Simulation summary

With LDA, we obtain for cubic CrMn2Ru (Fm-3m, no. 225) (remark: doubtful) a total magnetic moment per atom of 0.91 Bohr magnetons per atom.
With PET-OMat-S (machine-learned potential), we obtain for tetragonal SrZrN2 (P4/nmm, no. 129) a lowest ω_opt(Γ) (< 0 if imaginary) of 75.20 cm⁻¹, a Tr(κL)/3 at room temperature of 3.476 W/(m·K), a phonon thermal conductivity κph in the plane normal to c at room temperature of 3.916 W/(m·K), a κph ∥ c at room temperature of 2.597 W/(m·K) and an average κL at room temperature (isotopically pure) of 3.490 W/(m·K).